Computed values

Crystal	Symmetry	Case	Theory	Remark	Result
VMoSi2C4	P3m1	at 4 GPa	PBEsol	-	average DOS within approximately ±0.2 eV of the Fermi level 0.447 states/eV per atom
ScHf5	P-62m, #189	-	r²SCAN	-	average DOS within approximately ±0.2 eV of the Fermi level 0.630 states/eV per atom
VGeO4	I-4	-	PBEsol	-	average DOS within approximately ±0.2 eV of the Fermi level 0.441 states/eV per atom; spin polarization near EF 99.97 %; G_VRH 10.57 GPa; VRH Young's modulus 26.21 GPa; elastic modulus C11 36.25 GPa; elastic modulus C12 -5.50 GPa
Cs2ZnF5	P4/mmm	+2% biaxial strain in the (001) plane, other dimensions held	PBEsol	doubtful: the average over energy may be far from the value at the Fermi level itself, and can even change the other way	average DOS within approximately ±0.2 eV of the Fermi level 0.880 states/eV per atom
Pd3Ge2	P-3m1	-	r²SCAN	-	average DOS within approximately ±0.2 eV of the Fermi level 0.540 states/eV per atom; Drude plasma energy ħω_p averaged over directions 6.357 eV; bare in-plane plasma frequency ωp,ab 6.437 eV; bare c-axis plasma frequency ωp,c 6.193 eV; ρ0λ averaged over transport directions 8.671 10⁻¹⁶ Ω m²; bulk resistivity × MFP, basal plane 8.472 10⁻¹⁶ Ω m²
Ag2ZnVTe4	I-4, #82	-	PBEsol+SOC	-	average DOS within approximately ±0.2 eV of the Fermi level 0.365 states/eV per atom; largest single-site spin moment (m_max) 1.303 Bohr magnetons; magnitude of the largest atomic orbital magnetic moment 0.019 Bohr magnetons
ZrSnSe2Te2	P3m1, #156	at the lattice parameters of ZrTiSe2Te2	rSCAN	-	average DOS within approximately ±0.2 eV of the Fermi level 0.239 states/eV per atom
W2NiPt	Pmmm, #47	-	PBEsol	-	average DOS within approximately ±0.2 eV of the Fermi level 0.762 states/eV per atom; average band velocity magnitude at EF 3.644 10⁵ m/s; G_VRH 109.7 GPa; VRH Young's modulus 293.6 GPa; Drude plasma energy ħω_p averaged over directions 5.227 eV; ρ0λ averaged over transport directions 9.353 10⁻¹⁶ Ω m²